Calculated properties

Ta₆PdGa (space group Pm-3); PBEsol+DMFT; largest lasting moment of a d shell in the paramagnet 0.043 μB; largest instantaneous moment of a d shell 0.911 μB; mass enhancement of the quasiparticles 1.004
BaAgNiAl₅ (space group Imm2); DFT-r2SCAN; density of states within about 0.2 eV of the Fermi level 0.287 states/eV per atom
21H-SiC, +1.5% biaxial strain parallel to (0001); DD-RSH-CAM; calculated smallest direct gap 3.955 eV; vs measured: unstrained SiC (3C, F-43m): smallest direct gap = 6.0 eV (298 K)
Ca₂B₂SiO₇ (space group P-42₁m), [100] axis strained uniaxially by -1%; GW (G0W0 from PBEsol); calculated band gap 8.33 eV
RbCr₅S₈ (space group C2/m), +1.5% biaxial strain parallel to (001); DFT-PBEsol; largest spin moment on one atom 2.665 μB; energy relative to the unstrained cell 3.345 meV/atom; mean in-plane stress, positive in tension 1.989 GPa
Ti₂NiAs (space group P2₁/m); MACE-MPA-0 (machine-learned potential) (remark: without LO-TO splitting); top optical phonon 228 cm-1
TiFe₂Si (space group Fm-3m), constrained to the TiFe₂Ge lattice; DFT-r2SCAN; bulk modulus 203 GPa
C₁₃H₁₀N₄O₅ (space group C2), under 0.5 GPa pressure; r2SCAN+D3(BJ) (remark: doubtful: the k-points may have missed a band edge, or a crossing of bands); mean electron mass 3.90 m_e
TaMnNi₅Rh (space group Pmmm), [010] axis strained uniaxially by +1.6%; SCAN; density of states within about 0.2 eV of the Fermi level 0.645 states/eV per atom; spin polarisation near the Fermi level -33.52 %; largest spin moment on one atom 3.808 μB; energy relative to the unstrained cell 2.490 meV/atom; uniaxial stress, positive in tension 4.043 GPa
TaWSi₄ (space group P4/nmm); revTPSS; calculated band gap 0.00 eV
BaAu₂P₄ (space group Fddd), under 2 GPa pressure; PBEsol+D3(BJ); calculated band gap 0.18 eV
YAuOS (space group Cmme), +2% biaxial strain in the (001) plane, other dimensions held; DFT-HSE06; calculated band gap 1.30 eV
Ba₃HfMn₂O₉ (space group P3m1); TASK (remark: doubtful); mean electron mass 0.67 m_e
YbCuGe (space group P6₃/mmc); PET-OMat-S (machine-learned potential) (remark: doubtful: it relaxed to a cell whose proportions differ from the given one's by over 8%); energy of formation -0.67 eV/atom
TaNbWMo (space group P4mm); DFT-r2SCAN; volume 16.8 Å³/atom
ordered Ta₁.₅Nb₀.₅Mo (space group P4/mmm); DFT-r2SCAN; density of states within about 0.4 eV of the Fermi level 0.944 states/eV per atom
Fe3In4 (space group C2/m), at 16 GPa; DFT-PBEsol; volume 15.7 Å³/atom
Li₁₄Mn₂O₉ (space group P-3), +3% biaxial strain parallel to (0001); SCAN+rVV10; net moment 0.40 μB/atom
Y₄HfZr₃O₁₄ (space group R-3m), -3% biaxial strain parallel to (0001); DFT-r2SCAN; strain normal to the (0001) plane 2.361 %
TiRh₄In₃ (space group I4/mmm); DFT (LDA) (remark: doubtful: it includes the strain energy of another functional's geometry); energy of formation -0.55 eV/atom
Fe₂Pd₃Pt₂Ni (space group Pmm2); r2SCAN-L; spin polarisation near the Fermi level -48.66 %; largest spin moment on one atom 3.051 μB
TaV₂Mo₃ (space group I4/mmm), constrained to the TaNb₂Mo₃ lattice; DFT-r2SCAN; mean distance to the nearest neighbour 2.776 Å; mean distance from the V site to its 8 nearest neighbours 2.780 Å
IrSi (space group Pm-3m), constrained to the CoSi lattice; rMS-RPBEl; density of states within about 0.2 eV of the Fermi level 0.914 states/eV per atom; mean Fermi velocity 3.985 10⁵ m/s
HfMoS₂Te₂ (space group P3m1); DFT (LDA); calculated band gap 0.00 eV
GeGaBiSe (space group P3m1); BEEF-vdW; elastic constant C33 18.04 GPa; elastic constant C44 8.38 GPa; Poisson's ratio (Hill average) 0.256
1T-HfSe₂, +3% [0001] uniaxial strain, lateral dimensions fixed; MACE-MPA-0+D3(BJ) (machine-learned potential); energy relative to the unstrained cell 1.823 meV/atom; uniaxial stress, positive in tension 0.696 GPa
Ti3S4Te2 (space group P-3m1); rev-vdW-DF2; density of states within about 0.2 eV of the Fermi level 0.415 states/eV per atom
C₂₂H₁₂N₂O₂S (space group P-1), under 4 GPa pressure; HSE06+D3(BJ) (remark: doubtful); mean electron mass 3.33 m_e
Rh₂Pd₃ (space group R-3m), under 2 GPa pressure; DFT-PBEsol; volume 14.0 Å³/atom
RuIr₃ (space group Pm-3m); DFT-HSE06; calculated band gap 0.00 eV
CoCu (space group Pm-3m); DFT-PBEsol; largest spin moment on one atom 1.434 μB
Cd₂SnSiAs₂Sb₂ (space group P1); DFT-r2SCAN; energy of formation -0.10 eV/atom